Calculated properties

According to DFT-r2SCAN, HgZnCu$_{4}$Ge$_{2}$Se$_{6}$Te$_{2}$ (#38) has a mixing enthalpy with respect to Amm2 Cu$_{2}$HgGeSe$_{3}$Te and Amm2 Cu$_{2}$ZnGeSe$_{3}$Te of 12.08 meV atom⁻¹.